With r2SCAN + dilute-defect thermodynamics with r2SCAN vibrations, we obtain for Al on Ti's site in Al3Ti [I4/mmm] (D022 structure) (remark: not checked against measurements; uses lower magnetic states in which it wasn't relaxed) a log10 c$_{eq}$ (per lattice site) at 400 °C, stoichiometric composition of -9.8, a lg c$_d$ at thermal equilibrium, 400 °C, +0.2 at.% Al off stoichiometry, c$_d$ per lattice site of -2.7 and a lg c$_d$ at thermal equilibrium, 400 °C, +0.2 at.% Ti off stoichiometry, c$_d$ per lattice site of -16.8.

With DFT-PBEsol, we obtain for HfO$_2$:Gd (12.5 cat%) in the monoclinic P21/c phase with compensating V_O on 3.12% of sites (film constrained in plane to the (001) net of the polar phase, biaxially strained by +2%, own lowest-energy orientation, alloy modeled by one Hf$_{28}$Gd$_4$O$_{62}$ SQS) (remark: not checked against measurements) an orientationally averaged static dielectric constant, clamped cell of 18.3, a low-frequency clamped dielectric constant normal to the film, long and twofold axes in-plane of 20.5, a ⟨ε$_∞$⟩ of 4.83, a smallest eigenvalue of the static ε$_r$ tensor at zero strain change of 16.0, an intermediate principal low-frequency dielectric constant at constant strain, ionic plus electronic of 18.4 and an ε$_{max}$^S (static, largest principal value) of 20.5.

With transition-state theory with Eckart tunneling on ωB97M-V//ωB97X-D3(BJ), we obtain for the gas-phase abstraction Ru(EtCp)(dmpd) + H → Ru(cyclo[C(CHCH3)CHCHCHCH])(dmpd) + H2 (dmpd: 2,4-dimethylpentadienyl) (remark: not checked against measurements) a log10 of the per-collision reaction probability at 100 °C in the high-pressure limit of -5.7, a log10 of the per-collision reaction probability at 200 °C in the high-pressure limit of -5.1, a log10 of the per-collision reaction probability at 300 °C in the high-pressure limit of -4.6 and a log10 of the per-collision reaction probability at 400 °C in the high-pressure limit of -4.2.

With RPBE//rev-vdW-DF2, we obtain for the reaction SiHCH3* → SiCH3* + H* on Si-terminated ZrSi2(021) (axes c < a < b) (remark: not checked against measurements) a reaction energy for separately adsorbed reactants and products of -0.46 eV.